Computed values

Crystal & Case & Method & Remark & Wave number (harmonic) [1/cm] \\
\hline
α-cristobalite SiO2(101) with 4.9 single silanols per nm² & band of the bend of OH bonded to Si (mixed with the Si-O stretch of OH bonded to Si; motion of the slab's own bonds; one mode per cell) at the reacting site before the step O-MoCl4* + H2S → O-MoCl3(SH)* + HCl (earlier: MoCl5 binds at O-H and loses Cl as HCl), 1.6 nm² cell & rev-vdW-DF2 & such values missed their lab check in r2SCAN+rVV10 & 967 \\